Simulation summary

Task: estimate the DD-PBE0 on HSE06 geometries result for a Zr self-interstitial in monoclinic zirconium oxide (P2_1/c, monoclinic) (charge +1, spin 1/2, about C1 symmetry, nucleus: Zr with 7 O at 2.13 to 2.44 Å and 2 Zr at 2.57 to 2.76 Å, part of the defect and with the most spin).
Answer: net spin on the atom (in its Voronoi cell) 0.337 electrons

Task: estimate the ωB97M-V//ωB97X-D3(BJ) result for the gas-phase ion-pair formation e⁻ + AlCl3(SMe2) → AlCl2(SMe2)⁺ + Cl⁻ + e⁻ (remark: not checked against measurements).
Answer: thermochemical threshold energy at 0 K 7.65 eV

Q: What does r²SCAN give for Be at the Si position in β-trisilicon tetranitride (charge -2)?
A: The on-site force constant of Be (softest direction) is 11.6 eV/Å², the on-site force constant of Be (intermediate direction) is 12.8 eV/Å² and the on-site force constant of Be (stiffest direction) is 13.5 eV/Å².

Task: estimate the DD-PBE0 on HSE06 geometries result for Cl on C's site next to a vacancy of C in 4H-SiC (P63mc) (4H polytype, charge +2, spin 1/2, on the quasi-cubic site of C and the quasi-cubic site of C, about C1 symmetry, nucleus: C with 4 Si at 1.88 to 2.01 Å, 4.62 Å from the atom with the most spin).
Answer: isotropic ¹³C hyperfine coupling a 41.2 MHz, axial ¹³C hyperfine coupling b (A∥ = a + 2b) 5.26 MHz and net spin on the atom (in its Voronoi cell) 0.055 electrons

Task: estimate the r2SCAN+rVV10 result for Pca2₁ Hf0.5Zr0.5O2 with 12.5% Nb on cation sites and 6.25% N on anion sites (stress-free, one quasi-random Hf14Zr14Nb4O60N4 cell, uniform polarization reversal with the polar and spacer layers swapping roles) (remark: not checked against measurements).
Answer: energy of the reversed state relative to the start, with the dopants left in place 29.6 meV per formula unit and spontaneous polarization (half the charge switched along c) 56.5 μC/cm²

Q: What does optB88-vdW//r2SCAN+rVV10 give for the reaction HfCp2Me2 → Hf(C5H5)Me2* + C5H5* (HfCp2Me2 = bis(cyclopentadienyl)dimethylhafnium) on clean Pt(111) (1.07 nm² cell) (remark: r2SCAN+rVV10 missed its lab check on barriers; a higher saddle may lie on the way; its electronic state is in doubt)?
A: The transition-state energy (relative to the separated reactants) is -1.56 eV.

Task: estimate the harmonic transition-state theory on rev-vdW-DF2 result for the SiH3SiH* → SiH3* + SiH* reaction on silicon-terminated PtSi(011) (axes b < a < c) (remark: this method missed its lab check on barriers).
Answer: log10 of the forward rate constant in s⁻¹ (200 °C) 8.1, log10 of the forward rate constant in s⁻¹ (300 °C) 8.9, log10 of the forward rate constant in s⁻¹ (400 °C) 9.5 and log10 of the backward rate constant in s⁻¹ (300 °C, per site at unit coverages) 4.9

Task: estimate the PBEsol result for the Σ7 (321)[-111] symmetric tilt grain boundary in diamond-cubic Si (remark: not checked against measurements).
Answer: work of separation 2.48 J/m²

Q: What does RPBE ΔSCF on r2SCAN+rVV10 geometries give for a surface Ru atom (bonded to 6 Al and 4 Ru, and to Hf of the adsorbate; 0.1 Å below the adsorbate-free surface's top heavy atom) beside reacted HfCl4 (split into Cl3Hf (on Al and Ru) and Cl (on Al and Ru)) on clean (110)-oriented RuAl surface (coverage 1.00 per nm²) (remark: its lab check passed, but had no case like this; other products may be lower)?
A: The core-level Ru 3d5/2 binding-energy shift (relative to the substrate's own line) is 0.14 eV.

Q: What does RPBE on rescaled PBEsol geometries give for the [011] step on the (100) surface of iridium (Ir) (Fm-3m, cubic) (unreconstructed, one layer high, from the vicinal (3 -1 1) surface with terraces 4.1 Å wide) (remark: the same calculation in r2SCAN+rVV10 missed its lab check)?
A: The step formation energy per period is 180 meV and the step formation energy per length is 65.6 meV/Å.

Task: estimate the B3LYP-D4/C-PCM result for the second transition state in the aqueous cleavage of the Si-O bond of Si(CH3)(OH)2-OSiH3 (a cluster model of a low-k organosilicate) by water (helped by NH4⁺) (3 further explicit waters, etchant at 1 mol/L, associative path; at this point: Si-O breaks and 2 H transfers).
Answer: Si-O distance (bond to the leaving group) 1.845 Å and magnitude of the imaginary frequency 305 cm-1

Task: estimate the DD-r2SCAN result for Ge on Al's site next to a vacancy of O in alpha-Al2O3 (R-3c) (in its lowest form at each charge) (remark: not checked against measurements).
Answer: lowest principal value of the elastic dipole (positive if it expands the crystal) (charge -1, Fermi level at the valence band top) 6.3 eV, middle principal value of the elastic dipole (positive if it expands the crystal) (charge -1, Fermi level at the valence band top) 20.0 eV and highest principal value of the elastic dipole (positive if it expands the crystal) (charge -1, Fermi level at the valence band top) 22.5 eV

Q: What does ωB97M-V with measured sublimation enthalpies give for the reaction Ru(PhEt)(chd)(g) + 5 CH3CH(CH3)OH(g) → Ru(s) + 5 CH3C(CH3)O(g) + 7 C2H4(g) (PhEt: ethylbenzene, chd: 1,3-cyclohexadiene) (remark: this method missed its lab check)?
A: The reaction enthalpy at 298 K is 4.30 eV.

Task: estimate the ωB97M-V/SMD//B3LYP-D4 result for the aqueous cleavage of the Si-O bond of SiF3-OSi(OH)3 (a cluster model of SiO2) by F⁻ with NH4⁺ (3 further explicit waters, etchant at 1 mol/L, its parts already together, associative path) (remark: this method missed its lab check).
Answer: gas-phase electronic part of the Gibbs energy barrier at 25 °C 88.3 kJ/mol, continuum solvation part of the Gibbs energy barrier at 25 °C -55.7 kJ/mol, zero-point part of the Gibbs energy barrier at 25 °C -0.5 kJ/mol, thermal enthalpy part of the Gibbs energy barrier at 25 °C -5.7 kJ/mol and entropic (-TΔS) part of the Gibbs energy barrier at 25 °C 12.9 kJ/mol

Q: What does r2SCAN + Boltzmann transport with a constant relaxation time give for SnCuLu (P6_3mc, hexagonal) (r2SCAN structure) (remark: this method missed its lab check on Hall coefficients for a constant mean free path; the mean Hall coefficient's sign depends on the scattering that is assumed; so anisotropic that a polycrystal's value can lie far from the mean)?
A: The ordinary weak-field Hall coefficient at 295 K (negative if electron-like) (field along a) is 16.3 ×10⁻¹⁰ m³/C, the ordinary weak-field Hall coefficient at 295 K (negative if electron-like) (field along c) is 27.2 ×10⁻¹⁰ m³/C and the ordinary weak-field Hall coefficient at 295 K (negative if electron-like) (averaged over directions) is 19.9 ×10⁻¹⁰ m³/C.

Task: estimate the ωB97M-V/SMD//B3LYP-D4 result for the first intermediate in the aqueous cleavage of the Sn-O bond of Sn(CH3)(OH)2-OSn(OH)2CH3 (a cluster model of a tin-oxo resist) by HF2⁻ (3 further explicit waters, etchant at 1 mol/L, a path on which the metal first binds the new group; at this point: with the bond whole and a new group other than water on the metal).
Answer: Sn-O Wiberg bond order (bond to the leaving group) 0.67, intrinsic atomic orbital charge on the central Sn 1.87 e, intrinsic atomic orbital charge on the leaving O -1.01 e and Sn-F Wiberg bond order (new bond) 0.38

Task: estimate the r2SCAN with semicore states result for an O atom (bonded to 3 In and 1 Ga at 1.91 to 2.20 Å) in amorphous indium gallium oxide with an atomic In:Ga ratio of 3:1 (defect-free, quenched sample 3) (remark: such values missed their lab check; a learned potential made the glass; the sign means little, as η is near 1).
Answer: quadrupole coupling C_Q of ¹⁷O 2.41 MHz

Q: What does PBEsol ΔSCF on r2SCAN+rVV10 geometries give for a surface Zn atom (bonded to 2 O, and to C of the adsorbate; 2.9 Å below the adsorbate-free surface's top heavy atom) beside intact adsorbed hexafluorobutadiene on clean amorphous InGaZnO4 surface (coverage 0.86 per nm²) (remark: its lab check passed, but had no case like this; one small patch, and a learned potential made the glass; its calibration, in a metal, may not carry over; a bond of the surface opens)?
A: The core-level Zn 2p3/2 binding energy (from the vacuum level of the adsorbate-free surface, calibrated to one measured line) is 1027.44 eV.

Q: What does PBE0-D3(BJ)//ωB97X-D3(BJ) give for gaseous Ti(NHMe)(OMe)3 (name: trimethoxo(methylamido)titanium) (remark: not checked against measurements)?
A: The vertical ionization energy is 8.25 eV, the adiabatic ionization energy is 7.35 eV, the adiabatic electron affinity is 0.30 eV and the anion vertical detachment energy is 1.01 eV.

Task: estimate the PBE0-D3(BJ) on r2SCAN+rVV10 geometries result for the reaction Si-O + HF → Si-F + H-O of one molecule with one Si-O bond in densified amorphous SiO2 (at the bond with the lowest transition state found) (remark: barely checked against measurements; the glass is a bond-switching model; probably about 0.2 eV too low, to judge by coupled cluster on molecules).
Answer: activation barrier (from the molecule's lowest state beside the bond) 0.56 eV

Task: estimate the optB88-vdW//rev-vdW-DF2 result for SiH3Cl adsorbed on Co/Si-terminated CoSi2(110) (remark: the same calculation in rev-vdW-DF2 missed its lab check; some starts fell apart, so it may be short-lived).
Answer: adsorption energy (negative if bound) -0.49 eV and formation energy (against SiH4(g), HCl(g) and H2(g)) -1.27 eV

Q: What does optB88-vdW//rev-vdW-DF2 give for the reaction Ta(HF)NF3* → TaNF3* + HF* on N-terminated ε-TaN(10-11) (remark: the same calculation in rev-vdW-DF2 missed its lab check; freeing the products takes more than this barrier; only an estimate, as no saddle converged; a reactant or product has no intact minimum; further bonds break past the saddle)?
A: The activation barrier from the adsorbed reactant is 0.02 eV.

Task: estimate the PBEsol + transition-state theory with r2SCAN vibrations result for WAl5 (P6_322, hexagonal) (0.2 at.% excess W) (remark: the same calculation in r2SCAN missed its lab check on diffusion in compounds; a lower path may exist).
Answer: Arrhenius activation energy at 300 °C of the net-transport (not tracer) diffusivity of Al (along c) 1.93 eV, log10 of the net-transport (not tracer) diffusivity of Al in cm²/s at 100 °C (along c) -27.7, log10 of the net-transport (not tracer) diffusivity of Al in cm²/s at 300 °C (along c) -18.7 and log10 of the net-transport (not tracer) diffusivity of Al in cm²/s at 400 °C (along c) -16.2

Q: What does PBEsol on r2SCAN geometries give for Co on C's site in TaC (Fm-3m) (rich limits set by the pure elements or spontaneous vacancies, ignoring other compounds) (remark: not checked against measurements)?
A: The solution energy (Ta-rich, Co from bulk Co) is 2.36 eV and the solution energy (C-rich, Co from bulk Co) is 2.78 eV.

Task: estimate the transition-state theory on rev-vdW-DF2//r2SCAN+rVV10 result for the reaction Si2Cl6 → SiCl3* + SiCl3* on clean TiN (100) facet (1.16 nm² cell, gas at 10 Pa) (remark: this method missed its lab check on sticking probabilities; the adsorbed molecule has a nearly broken bond; the product can fall back, so it assumes a further step that takes 1 s; with estimated vibrations).
Answer: log10 of the net rate per site in s⁻¹, ignoring competing reactions (150 °C) 0.4, log10 of the net rate per site in s⁻¹, ignoring competing reactions (250 °C) 0.3, log10 of the net rate per site in s⁻¹, ignoring competing reactions (350 °C) 0.2 and log10 of the net rate per site in s⁻¹, ignoring competing reactions (450 °C) 0.1

Task: estimate the ωB97M-V//ωB97X-D3(BJ) result for the gas-phase dissociation C6F12O⁻ → CF3CFC(O)CF(CF3)2⁻ + F (parent molecule: perfluoro(2-methyl-3-pentanone)) (remark: not checked against measurements).
Answer: dissociation energy at 0 K 2.85 eV

Q: What does r2SCAN+rVV10 with spin–orbit coupling give for substitutional defect Fe_W in an unsupported 2H-WSe2 sheet one monolayer thick (remark: such values missed their lab check)?
A: The transition level above valence band (-1/-2) is 1.77 eV, the transition level below conduction band (-1/-2) is -0.36 eV and the transition level relative to the vacuum level (-1/-2) is -3.32 eV.

Task: estimate the PBE0-D3(BJ)//ωB97X-D3(BJ) result for the gas-phase reaction AlH(CH3)2 + CH3OH → Al(CH3O)(CH3)2 + H2 (remark: the same calculation in ωB97M-V missed its lab check on activation energies).
Answer: activation enthalpy at 298 K (from separated reactants, singlet path) -42.2 kJ/mol

Task: estimate the r2SCAN-D4/SMD//B3LYP-D4 result for hydrolytic Si–N scission mediated by aqueous HF in a Si(NH2)3-NHSiH3 cluster representing silicon nitride (3 further explicit waters, etchant at 1 mol/L, associative path) (remark: this method missed its lab check; ωB97M-V's Si-N barriers are far below those from measured etch rates).
Answer: Gibbs energy barrier at 25 °C (largest rise from the reactants or any minimum reached first) 32.0 kJ/mol and log10 of the Eyring rate per bond in s⁻¹ (25 °C, 1 mol/L of etchant) 7.2

Q: What does r2SCAN+rVV10 with PBEsol's Born charges and ε∞ give for SrTiO3 (perovskite, 8 f.u. cell, 4 Ca in place of Sr) (one quasi-random cell, (001) film clamped to the lattice of LaNiO3, space group Pm, pseudocubic axes a ≤ b, single domain at 0 K and fixed strain) (remark: this method missed its lab check; the perovskite cell's tilts and polarity may come from its cation order; for one orientation of the dopants; the cell is polar, so this may be a frozen ferroelectric's response; r2SCAN+rVV10 missed a lab check of how strain shifts anatase's soft mode; omits the quantum motion that keeps real SrTiO3 non-polar)?
A: The polarization induced by 1 MV/cm (normal to the film, in the softer sense) is 6.41 μC/cm² and the energy density stored at 1 MV/cm (normal to the film, in the softer sense) is 3.53 J/cm³.

Q: What does r²SCAN give for interstitial O (O(i)) diffusion in titanium monoaluminide (TiAl) (P4/mmm, tetragonal) (at the highest saddle for diffusion within the (001) plane, O next to 4 Al and 2 Ti) (remark: run without spin, though r2SCAN would give the crystal moments)?
A: The vibrational energy ħω of O in the fixed host (lower of two modes across the path) is 41 meV and the vibrational energy ħω of O in the fixed host (higher of two modes across the path) is 56 meV.

Q: What does r²SCAN give for yttrium-doped wurtzite AlN (8.33% of cation sites) with dopants filling consecutive basal planes in turn (stress-free, Al44Y4N48 cell, single domain) (remark: not checked against measurements)?
A: The elastic constant C11 is 355 GPa, the elastic constant C12 is 131 GPa, the elastic constant C13 is 113 GPa, the elastic constant C33 is 332 GPa and the elastic constant C44 is 98 GPa.